Calculated properties

| Crystal | System | Method | Remark | Result |
|---|---|---|---|---|
| amorphous indium gallium zinc oxide with an atomic ratio of In:Ga:Zn = 1:1:2 | O atom (bonded to 2 In and 2 Zn; 3.75 Å from the defect) at interstitial H (charge -1; as a hydroxyl; nearest metals Ga at 2.3 Å, Ga at 2.4 Å, In at 2.8 Å, In at 2.8 Å and Zn at 2.9 Å) | r2SCAN | not checked against measurements; a learned potential made the glass; it may ionize in a larger cell; metals trap two of the electrons, and in HSE06 such forms are almost never as stable as charge +1; includes a lasting rearrangement of the glass; without the cell's charged background, about 0.2 eV higher per unit of positive charge; with the core hole its sign may differ | O 1s binding energy shift without final-state effects, relative to the O average in the defect-free film -0.29 eV; initial-state O 1s core-level shift (CLS) from the same atom's binding energy in the pristine structure -0.09 eV |
| zinc-blende Si₀.₅Ge₀.₅ | Co-on-Si substitution, an ordered alloy, charge -1, spin 1, about Cs symmetry, nucleus: Co with 4 Ge at 2.36 to 2.41 Å, part of the defect and with the most spin | r2SCAN on HSE06 geometries | transition-metal guests' couplings missed their lab check; the orbital term is left out, and may be large; in a test radical the isotropic part was over 25% off the all-electron value | ⁵⁹Co Fermi contact coupling constant -37.8 MHz; b(⁵⁹Co) (defined by A∥ = a + 2b) -28.0 MHz |
| gaseous CF3C≡CF | name: tetrafluoropropyne | binary-encounter-Bethe (BEB) theory on G0W0 levels//ωB97X-D3(BJ) | not checked against measurements | total electron-impact ionization cross section at 15 eV 0.392 Å²; total electron-impact ionization cross section at 20 eV 1.53 Å²; total electron-impact ionization cross section at 30 eV 4.28 Å²; total electron-impact ionization cross section at 50 eV 7.40 Å²; total electron-impact ionization cross section at 70 eV 8.70 Å²; total electron-impact ionization cross section at 100 eV 9.25 Å² |
| a Ge dangling bond (backed by three Ge) near the interface of HfO2 on Ge(001) | 0.7 Å into the Ge from interface 2, the lower (001) face of Ge against HfO2, total charge 0, reaction: Ge-H + HF → Ge-F + H2 | r2SCAN + transition-state theory with a kT/h prefactor | one path at one site in one model; an end point may not be fully relaxed; more than one step, with one saddle converged; HSE06 and r2SCAN have different tops; not checked against measurements | log10 k_−1 (k_−1 in s⁻¹, reverse step, ZPE-corrected) at 125 °C -1.5; log10 k_−1 (k_−1 in s⁻¹, reverse step, ZPE-corrected) at 400 °C 4.6 |
| V_In close to the interface of Al₂O₃ and In-terminated InP(001) | interface 1 (Al₂O₃ on the upper cation-terminated (001) face of InP), 0.2 Å into InP, bonded to 3 O + 2 P | TASK | one site in one model; one charge is only metastable; the defect moves or rebonds away from this site; includes a wider rearrangement of the stack; the same calculation in HSE06 missed its lab check | ε(+2/+1) − E_VBM, InP -0.13 eV; ε(+1/0) − E_VBM, InP 3.07 eV |
| O interstitial in amorphous In-Ga-O (In:Ga = 3:1) | site hosting a peroxo group at defect charge 0, each O bound to two In (2.09, 2.23 Å for one and 2.20, 2.22 Å for the other), Fermi level at the bottom of the conduction band, with respect to 1/2 O₂ | r2SCAN | a learned potential made the glass; not checked against measurements, and a related check on crystals missed; one site in one model | charged-state formation energy (q = -2) -0.11 eV |
| amorphous SiO₂ with a surface fluorine density of 4.1 nm⁻² | C atom (bonded to 2 H, C and Si) of intact adsorbed (3-aminopropyl)triethoxysilane, surface coverage 0.69 nm⁻² | HSE06 ΔSCF on r2SCAN+rVV10 geometries | not checked against measurements; one small patch, and a learned potential made the glass; the surface is metastable, as it has a lower form | core-level C 1s binding-energy shift (relative to C bonded to 2 H, C and Si in gaseous APTES) 0.41 eV |
| 4H-SiC(11̄00)/SiO₂ interface structure | C atom (bonded to 1 H at 1.10 Å and 3 Si at 1.81 to 1.84 Å; bonded to the added H; 0.7 Å into the 4H-SiC from the interface) at interstitial H (charge -1; 1.7 Å into the 4H-SiC from the interface) in a stack | r2SCAN ΔSCF on HSE06 geometries | atoms' shifts narrowly missed their lab check; one small model of the interface | change in the same atom's C 1s binding energy on introducing the defect -2.39 eV |